Calculated properties

- AgBS₂ [I4̄2d, tetragonal]: DFT (PBEsol) mean electronic relative permittivity 8.007, long-wavelength refractive index (mean over directions) 2.830